{"compound": "CsRb3Sc4S8", "space_group": "#160", "method": "WC", "remark": "doubtful", "hole mass (harmonic mean over directions) [m_e]": 0.553}
{"compound": "ScPoBr", "space_group": "#59", "method": "BEEF-vdW", "remark": "doubtful", "hole mass (harmonic mean over directions) [m_e]": 0.322}
{"compound": "LiTlCl4", "space_group": "#12", "method": "TASK", "remark": "doubtful", "hole mass (harmonic mean over directions) [m_e]": 4.830}
{"compound": "NaAgF2", "space_group": "C2/m", "method": "r²SCAN+D4", "remark": "doubtful", "hole mass (harmonic mean over directions) [m_e]": 1.420}
{"compound": "LiAgAl2S4", "space_group": "#82", "method": "rSCAN", "hole mass (harmonic mean over directions) [m_e]": 1.582}
{"compound": "Ca4MgCdP2As2", "space_group": "Cm", "method": "PBEsol", "hole mass (harmonic mean over directions) [m_e]": 0.540, "shear modulus (Hill average) [GPa]": 31.71, "Young's modulus (Hill average) [GPa]": 78.70, "highest zone-centre vibration of the computed cell [cm⁻¹]": 350.2, "energy of mixing from Ca2MgPAs and Ca2CdPAs in the Cmc21 structure [meV/atom]": 0.251, "Poisson's ratio (Hill average)": 0.241}
{"compound": "chalcopyrite CdSiSb2", "method": "GLLB-SC", "hole mass (harmonic mean over directions) [m_e]": 0.080}
{"compound": "Sc3GaAl2P6", "space_group": "C222", "method": "TASK", "hole mass (harmonic mean over directions) [m_e]": 0.672}
{"compound": "MgZn2CdSSeTe2", "space_group": "#1", "method": "r2SCAN", "hole mass (harmonic mean over directions) [m_e]": 0.394, "energy of mixing from Zn2Cd2SSeTe2 and Mg2Zn2SSeTe2 in the P-4 structure [meV/atom]": -0.580}
{"compound": "Cs2KLi3Se3O12", "space_group": "#44", "method": "PBEsol", "remark": "doubtful", "hole mass (harmonic mean over directions) [m_e]": 2.471}
{"compound": "Rb2NbO3F", "space_group": "#107", "method": "r²SCAN+D3(BJ)", "hole mass (harmonic mean over directions) [m_e]": 1.654}
{"compound": "ScInGaAl2N5", "space_group": "#20", "method": "MS0", "remark": "doubtful", "hole mass (harmonic mean over directions) [m_e]": 2.171}
{"compound": "Be2In4SiGeN8", "space_group": "Amm2", "method": "r2SCAN", "hole mass (harmonic mean over directions) [m_e]": 0.385, "energy of mixing from BeIn2SiN4 and BeIn2GeN4 in the I-42m structure [meV/atom]": 3.030}
{"compound": "Ca2Pb4Te2Se3S", "space_group": "#47", "method": "r2SCAN", "remark": "doubtful", "hole mass (harmonic mean over directions) [m_e]": 0.168}
{"compound": "Rb2LiAs", "space_group": "#63", "method": "rMS-RPBEl", "remark": "doubtful", "hole mass (harmonic mean over directions) [m_e]": 3.276}
{"compound": "MgCdSSe", "space_group": "#6", "method": "HSE12", "remark": "doubtful", "hole mass (harmonic mean over directions) [m_e]": 0.680}